Relaxed structures from a DFT study of Nb on Si's site at the perfect screw dislocation in SiC (F-43m)

They can include metastable forms and reference structures, such as a clean host or a free molecule. Learned potentials proposed many of the starting structures, and made any amorphous part.

The defect in the dipole's cell (C288NbSi287, charge -1, net moment 0.1 μB), relaxed in r2SCAN:
576
Lattice="16.3671 -15.1168 1.5399 15.8743 15.1168 -1.5401 0 0 12.3218" pbc="T T T"
Si 23.152 7.879 -0.736
C 10.641 7.189 -0.576
C 21.36 7.277 -0.584
Si 10.643 5.305 -0.524
Si 12.424 7.827 -0.469
Si 19.55 10.426 -0.454
C 14.236 4.706 -0.388
C 19.583 4.758 -0.439
Si 16.011 5.355 -0.381
C 16.001 7.242 -0.413
Si 17.78 7.89 -0.439
C 12.422 9.71 -0.441
C 17.77 9.778 -0.396
Si 14.194 10.363 -0.367
Si 14.263 2.819 -0.278
C 14.174 12.249 -0.254
Si 15.936 12.909 -0.219
C 10.923 -0.392 0.048
Si 31.338 0.304 0.024
C 15.88 14.795 -0.021
Si 4.422 0.368 0.072
C 19.77 -2.813 0.303
Si 10.88 -2.279 0.298
C 4.373 2.248 0.302
Si 21.544 -2.169 0.356
Si 27.686 2.82 0.367
C 9.129 -2.986 0.529
Si 6.147 2.868 0.505
Si 9.096 -4.813 0.609
C 25.889 2.315 0.555
C 6.144 4.754 0.582
C 23.402 -5.345 0.657
Si 24.06 5.369 0.726
Si 7.938 5.34 0.811
C 7.944 7.229 0.764
C 24.063 7.25 0.755
C 7.283 -5.356 0.851
Si 25.187 -4.734 0.888
C 22.261 4.788 0.929
Si 9.737 7.832 0.917
C 25.166 -2.787 0.953
Si 22.255 2.926 0.999
Si 20.464 7.908 0.993
C 20.46 9.799 1.04
Si 5.421 -2.135 1.15
C 8.27 -0.459 1.124
C 9.804 2.145 1.071
C 11.552 4.684 1.06
Si 13.332 5.324 1.127
Si 18.686 5.382 1.109
C 13.324 7.21 1.088
C 18.68 7.27 1.085
Si 15.101 7.858 1.127
Si 11.522 10.34 1.083
C 3.649 -2.799 1.207
Si 26.964 -2.251 1.208
C 20.493 2.251 1.209
Si 11.576 2.795 1.173
C 16.91 4.735 1.168
C 15.092 9.745 1.165
Si 16.866 10.396 1.17
C 15.165 2.193 1.299
Si 16.931 2.847 1.275
C 16.838 12.282 1.286
Si 20.491 0.361 1.443
C 18.756 -0.293 1.526
Si 9.948 0.266 1.462
Si 15.226 0.306 1.504
C 13.474 -0.351 1.553
C 26.925 -0.384 1.587
C 5.317 -0.255 1.58
Si 1.752 0.338 1.555
Si 28.683 0.299 1.574
Si 13.521 -2.235 1.747
C 15.408 -12.923 1.76
Si 17.175 -12.268 1.779
C 17.086 -2.833 1.764
Si 18.851 -2.176 1.777
C 28.611 2.18 1.838
Si 3.475 2.875 1.845
C 17.156 -10.381 1.885
Si 13.585 -9.777 1.929
Si 18.931 -9.734 1.943
Si 15.351 -7.251 1.924
C 15.34 -5.367 1.884
Si 17.114 -4.718 1.88
C 11.757 -2.886 1.854
C 11.809 -10.405 2.002
C 13.575 -7.893 1.963
C 18.928 -7.847 1.967
C 20.709 -5.318 2.01
Si 11.767 -4.768 1.963
C 22.511 -2.793 2.038
Si 8.183 -2.247 2.015
Si 9.986 -7.274 2.134
Si 20.71 -7.208 2.061
C 9.986 -5.398 2.13
Si 22.5 -4.695 2.137
Si 6.998 0.445 2.109
C 7.053 2.309 2.098
Si 24.972 2.875 2.159
C 24.969 4.749 2.214
Si 23.154 7.891 2.349
C 8.858 4.697 2.424
C 26.106 -5.401 2.45
Si 6.378 -4.691 2.453
C 6.385 -2.79 2.546
Si 23.128 0.461 2.491
C 23.174 2.319 2.498
Si 8.86 2.804 2.492
Si 21.362 5.398 2.509
C 10.637 7.206 2.503
C 21.362 7.281 2.501
Si 24.306 -2.234 2.554
C 19.582 4.762 2.643
Si 10.646 5.315 2.555
Si 12.422 7.833 2.61
Si 17.779 7.887 2.642
C 12.416 9.718 2.638
Si 19.549 10.42 2.626
C 27.884 -2.895 2.732
Si 19.594 2.877 2.746
C 14.232 4.7 2.692
Si 16.009 5.352 2.699
C 16 7.239 2.667
C 17.77 9.774 2.684
Si 14.191 10.367 2.713
Si 2.729 -2.177 2.812
Si 29.646 -2.234 2.843
C 12.48 2.159 2.776
C 17.829 2.226 2.835
Si 14.255 2.812 2.803
C 14.168 12.254 2.828
Si 15.933 12.911 2.864
C 21.448 -0.253 3.001
Si 12.535 0.278 3.042
Si 17.871 0.338 3.032
C 10.732 -0.375 3.132
C 2.631 -0.294 3.062
C 16.126 -0.321 3.071
C 29.614 -0.347 3.054
Si 31.358 0.31 3.094
Si 4.365 0.359 3.145
C 15.875 14.796 3.068
Si 26.08 0.289 3.174
C 18.076 -12.892 3.297
Si 14.507 -12.291 3.338
C 14.422 -2.864 3.303
Si 16.184 -2.207 3.268
C 14.485 -10.404 3.444
Si 16.259 -9.758 3.435
C 18.02 -5.337 3.447
Si 14.442 -4.748 3.416
C 19.774 -2.799 3.381
Si 10.836 -2.25 3.378
Si 21.546 -2.138 3.436
C 4.371 2.25 3.383
Si 27.698 2.809 3.441
C 19.829 -10.358 3.491
C 16.25 -7.871 3.465
Si 12.674 -7.275 3.521
Si 18.028 -7.225 3.491
C 12.67 -5.394 3.489
Si 19.8 -4.692 3.505
C 24.4 -0.45 3.465
Si 10.894 -9.784 3.591
Si 21.609 -9.727 3.628
C 10.892 -7.907 3.631
C 21.609 -7.846 3.634
C 9.046 -2.814 3.606
C 25.922 2.167 3.56
Si 6.136 2.922 3.596
C 23.407 -5.364 3.738
Si 9.066 -4.736 3.687
C 6.139 4.782 3.67
Si 23.401 -7.248 3.79
Si 24.054 5.367 3.805
C 7.944 7.23 3.847
C 24.058 7.25 3.839
C 7.278 -5.336 3.934
Si 7.941 5.344 3.894
Si 25.217 -4.815 3.972
C 25.25 -2.984 4.041
C 22.262 4.764 4.016
Si 9.737 7.827 4.015
Si 22.263 2.877 4.088
C 11.546 4.673 4.139
Si 20.459 7.907 4.075
C 20.453 9.792 4.123
Si 5.423 -2.157 4.229
C 9.784 2.117 4.174
C 16.908 4.735 4.249
Si 13.329 5.318 4.206
Si 18.683 5.381 4.191
C 13.322 7.206 4.165
C 18.677 7.268 4.166
Si 15.101 7.856 4.206
C 15.093 9.744 4.243
Si 11.52 10.334 4.173
Si 16.868 10.396 4.249
C 3.649 -2.81 4.286
Si 27.002 -2.276 4.286
C 20.491 2.25 4.289
Si 11.566 2.779 4.26
C 15.163 2.192 4.377
Si 16.929 2.848 4.354
C 16.842 12.284 4.364
Si 20.537 0.369 4.509
C 13.471 -0.354 4.601
C 27.048 -0.388 4.574
C 5.259 -0.29 4.638
C 18.777 -0.287 4.598
Si 1.754 0.338 4.648
Si 15.22 0.304 4.566
Si 28.744 0.282 4.645
Si 6.979 0.417 4.624
Si 9.902 0.24 4.72
C 15.415 -12.92 4.839
C 17.088 -2.831 4.846
Si 13.516 -2.239 4.815
Si 17.18 -12.266 4.859
C 11.752 -2.893 4.912
Si 18.853 -2.171 4.856
C 28.621 2.167 4.911
Si 3.474 2.874 4.929
C 17.158 -10.38 4.965
Si 13.581 -9.784 5.01
Si 18.932 -9.736 5.024
C 13.572 -7.898 5.045
C 18.926 -7.851 5.048
Si 15.35 -7.253 5.005
C 15.34 -5.368 4.967
Si 11.765 -4.773 5.031
Si 17.115 -4.718 4.962
C 11.8 -10.422 5.084
Si 20.707 -7.217 5.14
C 20.701 -5.331 5.088
C 22.488 -2.825 5.095
C 24.379 -0.467 5.139
Si 9.982 -7.277 5.198
C 9.982 -5.4 5.18
Si 22.488 -4.713 5.208
C 7.042 2.24 5.156
Si 24.957 2.81 5.211
Si 8.175 -2.299 5.273
C 24.967 4.705 5.271
Si 23.151 7.881 5.43
Si 6.367 -4.705 5.543
Si 24.294 -2.302 5.46
C 8.849 4.688 5.503
C 26.106 -5.411 5.562
C 6.366 -2.818 5.65
C 8.262 -0.469 5.609
C 23.157 2.251 5.595
Si 8.84 2.795 5.571
Si 10.643 5.302 5.636
Si 21.358 5.399 5.581
C 10.641 7.184 5.583
C 21.359 7.279 5.579
C 19.58 4.759 5.723
C 16 7.242 5.748
Si 12.424 7.822 5.689
Si 17.779 7.89 5.723
C 12.423 9.703 5.714
Si 19.55 10.425 5.707
C 27.877 -2.901 5.828
Si 19.592 2.874 5.824
C 14.235 4.705 5.773
Si 16.01 5.355 5.78
C 17.77 9.778 5.765
Si 14.194 10.36 5.793
Si 2.734 -2.172 5.892
Si 29.64 -2.242 5.934
C 12.498 2.163 5.857
C 17.825 2.224 5.914
Si 14.263 2.819 5.883
C 14.175 12.245 5.906
Si 15.936 12.907 5.942
Si 26.021 0.242 6.044
C 2.662 -0.288 6.149
C 16.111 -0.322 6.147
C 21.367 -0.296 6.095
Si 12.618 0.278 6.12
Si 17.866 0.337 6.102
Si 23.083 0.424 6.109
C 15.881 14.792 6.142
C 10.923 -0.392 6.209
C 29.599 -0.357 6.156
Si 31.346 0.304 6.188
Si 4.423 0.367 6.234
Si 16.176 -2.207 6.347
C 18.075 -12.892 6.38
Si 14.511 -12.294 6.417
C 14.411 -2.862 6.382
C 14.483 -10.408 6.524
Si 16.258 -9.76 6.515
C 16.248 -7.875 6.545
C 18.016 -5.344 6.528
Si 14.436 -4.748 6.497
C 19.767 -2.815 6.461
Si 10.879 -2.279 6.46
Si 21.538 -2.164 6.512
C 4.373 2.247 6.463
Si 27.683 2.781 6.507
C 19.829 -10.358 6.573
Si 12.667 -7.278 6.602
Si 18.026 -7.229 6.571
C 12.659 -5.392 6.569
Si 19.794 -4.702 6.585
C 25.899 2.117 6.608
Si 10.885 -9.797 6.667
Si 21.607 -9.722 6.718
C 10.881 -7.907 6.709
C 21.608 -7.842 6.719
C 9.129 -2.986 6.691
Si 6.147 2.866 6.666
C 6.142 4.751 6.743
C 23.4 -5.353 6.817
Si 9.095 -4.813 6.771
Si 23.402 -7.244 6.872
Si 24.063 5.348 6.877
C 7.941 7.222 6.925
C 24.064 7.236 6.917
C 7.282 -5.354 7.016
Si 7.937 5.335 6.972
Si 25.187 -4.754 7.052
C 25.17 -2.836 7.115
C 22.258 4.787 7.09
Si 9.736 7.82 7.078
C 9.804 2.145 7.232
Si 22.256 2.927 7.157
C 11.552 4.683 7.221
C 13.322 7.209 7.249
C 18.679 7.27 7.247
Si 20.462 7.908 7.154
C 20.459 9.8 7.202
Si 11.52 10.323 7.236
Si 5.421 -2.135 7.312
C 8.269 -0.459 7.285
Si 11.576 2.794 7.334
C 16.909 4.735 7.33
Si 13.332 5.323 7.288
Si 18.685 5.382 7.271
Si 15.1 7.857 7.289
C 15.09 9.744 7.326
Si 16.865 10.395 7.331
C 3.649 -2.8 7.369
Si 26.959 -2.265 7.358
C 20.491 2.248 7.368
Si 16.93 2.847 7.436
C 16.837 12.281 7.448
C 15.164 2.192 7.461
C 26.861 -0.388 7.606
Si 9.948 0.266 7.623
Si 20.477 0.354 7.594
C 13.473 -0.352 7.714
C 5.317 -0.255 7.742
C 18.744 -0.297 7.684
Si 1.752 0.336 7.718
Si 15.225 0.305 7.666
Si 28.656 0.274 7.714
C 15.41 -12.925 7.922
Si 17.176 -12.269 7.941
C 17.082 -2.837 7.924
Si 13.521 -2.237 7.908
Si 18.845 -2.181 7.936
C 17.154 -10.383 8.046
C 15.336 -5.373 8.045
Si 17.11 -4.723 8.041
C 11.756 -2.888 8.015
C 28.595 2.157 7.991
Si 3.473 2.872 8.007
Si 13.574 -9.795 8.088
Si 18.929 -9.737 8.105
C 13.566 -7.907 8.123
C 18.924 -7.851 8.129
Si 15.345 -7.259 8.084
Si 11.766 -4.772 8.124
C 11.79 -10.441 8.159
Si 20.706 -7.214 8.222
C 20.701 -5.327 8.17
C 22.494 -2.81 8.188
Si 8.182 -2.247 8.176
Si 9.984 -7.282 8.295
C 9.985 -5.404 8.291
Si 22.49 -4.708 8.294
Si 6.997 0.445 8.271
C 7.053 2.308 8.259
Si 24.975 2.795 8.301
C 24.979 4.691 8.35
Si 23.154 7.886 8.505
C 26.105 -5.421 8.611
Si 6.377 -4.691 8.615
Si 23.094 0.442 8.571
C 8.858 4.696 8.586
C 6.384 -2.79 8.708
Si 24.288 -2.276 8.68
C 23.169 2.304 8.656
Si 8.86 2.804 8.654
Si 10.645 5.313 8.717
Si 21.361 5.397 8.668
C 10.636 7.202 8.667
C 21.362 7.28 8.662
C 19.583 4.76 8.804
C 15.999 7.239 8.829
Si 12.421 7.831 8.772
Si 17.778 7.887 8.803
C 12.413 9.715 8.8
C 17.769 9.774 8.845
Si 19.548 10.42 8.787
C 27.881 -2.922 8.874
C 12.48 2.159 8.937
Si 19.595 2.874 8.906
C 14.231 4.7 8.854
Si 16.008 5.351 8.861
Si 14.188 10.365 8.874
Si 2.728 -2.178 8.974
Si 29.637 -2.245 9.001
C 17.83 2.224 8.996
Si 14.255 2.812 8.965
C 14.163 12.251 8.989
Si 15.928 12.909 9.024
C 29.593 -0.358 9.203
C 2.63 -0.295 9.225
C 16.127 -0.323 9.234
C 21.431 -0.265 9.155
Si 12.535 0.277 9.204
Si 17.872 0.337 9.195
C 15.866 14.795 9.225
C 10.732 -0.375 9.294
Si 26.058 0.225 9.264
Si 31.343 0.303 9.25
Si 4.364 0.358 9.307
Si 16.183 -2.209 9.43
C 18.074 -12.894 9.459
Si 14.496 -12.304 9.497
C 14.421 -2.867 9.464
C 19.766 -2.807 9.54
Si 10.836 -2.251 9.539
C 24.364 -0.499 9.49
C 4.371 2.249 9.544
C 14.475 -10.415 9.604
Si 16.252 -9.764 9.595
C 16.244 -7.877 9.626
C 12.667 -5.401 9.65
C 18.014 -5.343 9.608
Si 14.44 -4.752 9.578
Si 21.536 -2.149 9.589
Si 27.69 2.787 9.603
C 19.826 -10.362 9.652
Si 10.892 -9.807 9.747
Si 12.67 -7.284 9.682
Si 18.023 -7.231 9.652
Si 19.793 -4.699 9.665
C 25.918 2.115 9.737
Si 21.606 -9.732 9.788
C 10.889 -7.924 9.789
C 21.604 -7.853 9.795
Si 9.065 -4.738 9.847
C 9.046 -2.816 9.766
Si 6.136 2.922 9.757
C 6.138 4.782 9.831
Si 23.396 -7.256 9.95
C 23.397 -5.377 9.897
Si 24.056 5.354 9.95
C 7.943 7.23 10.009
C 24.061 7.24 9.989
C 7.278 -5.339 10.093
Si 25.207 -4.834 10.127
Si 7.941 5.344 10.055
C 25.232 -3.012 10.181
Si 22.267 2.873 10.241
C 22.264 4.76 10.173
Si 9.736 7.828 10.178
Si 20.459 7.906 10.235
C 9.784 2.117 10.335
C 11.546 4.673 10.302
C 13.321 7.208 10.328
C 18.678 7.267 10.327
C 20.453 9.792 10.284
Si 11.518 10.332 10.338
C 3.649 -2.81 10.448
Si 26.992 -2.331 10.418
Si 5.422 -2.157 10.39
C 20.496 2.247 10.449
Si 11.566 2.779 10.422
C 16.909 4.734 10.41
Si 13.329 5.319 10.368
Si 18.684 5.38 10.351
Si 15.101 7.857 10.368
C 15.091 9.745 10.404
Si 16.867 10.397 10.41
C 15.164 2.192 10.538
Si 16.93 2.847 10.515
C 16.84 12.285 10.524
C 27.045 -0.487 10.632
Si 15.222 0.304 10.729
Si 20.543 0.364 10.666
C 13.472 -0.355 10.763
C 5.259 -0.29 10.799
C 18.783 -0.289 10.764
Si 1.748 0.337 10.808
Si 28.71 0.266 10.8
Si 6.979 0.418 10.785
Si 9.902 0.24 10.881
C 15.405 -12.927 11
Si 17.172 -12.272 11.02
C 17.088 -2.833 11.008
Si 13.517 -2.24 10.976
Si 18.854 -2.174 11.018
C 17.152 -10.385 11.125
C 15.338 -5.371 11.128
Si 17.113 -4.72 11.123
C 11.752 -2.894 11.072
C 24.266 -0.523 11.091
C 28.604 2.16 11.079
Si 3.473 2.874 11.089
C 11.793 -10.436 11.246
Si 13.575 -9.792 11.172
Si 18.928 -9.74 11.184
C 13.568 -7.904 11.207
C 18.921 -7.856 11.208
Si 15.347 -7.257 11.167
C 20.692 -5.341 11.248
Si 11.764 -4.775 11.192
Si 20.702 -7.223 11.3
C 9.983 -5.404 11.339
C 22.465 -2.853 11.254
C 7.042 2.24 11.317
Si 9.983 -7.282 11.355
Si 22.477 -4.728 11.367
Si 8.175 -2.299 11.433
Si 24.945 2.851 11.404
C 24.967 4.73 11.43
Si 24.265 -2.31 11.578
C 26.103 -5.409 11.724
Si 6.367 -4.706 11.702
Si 8.84 2.796 11.732
C 8.849 4.69 11.665
Si 21.361 5.397 11.74
C 6.366 -2.819 11.81
C 8.262 -0.469 11.77
C 23.155 2.256 11.757
C 27.87 -2.906 11.993
C 12.498 2.163 12.018
Si 19.595 2.873 11.985
Si 2.733 -2.171 12.052
Si 29.633 -2.243 12.095
C 17.829 2.224 12.075
Nb 25.917 0.295 12.245
Si 23.099 0.412 12.197
C 29.586 -0.356 12.316
C 2.66 -0.287 12.308
C 16.115 -0.321 12.31
C 21.381 -0.297 12.272
Si 12.618 0.278 12.281
Si 17.872 0.337 12.265
C 18.073 -12.893 12.54
C 14.413 -2.86 12.543
Si 16.178 -2.206 12.509
Si 14.5 -12.299 12.579
C 14.481 -10.41 12.686
C 19.828 -10.358 12.733
Si 16.256 -9.762 12.676
C 16.248 -7.876 12.706
Si 18.025 -7.23 12.732
C 12.661 -5.389 12.73
C 18.016 -5.343 12.689
Si 14.437 -4.746 12.658
Si 19.795 -4.702 12.746
Si 10.893 -9.787 12.831
Si 12.669 -7.274 12.763
Si 21.608 -9.721 12.879
C 10.883 -7.9 12.87
C 21.609 -7.839 12.88
Si 23.404 -7.239 13.034
